First-principles data

Calculations on Al3Au2NiSc2Zr (010) (Amm2) (6.2 Å film) with DFT-PBEsol yield a surface energy of 1.81 J/m².
Calculations on a Si_{Ge}× center (next to 1 C) in CGe3Si2 (P3m1) (54-atom cell, from the pure elements) with SevenNet-0 (machine-learned potential) yield a defect formation energy of -0.37 eV.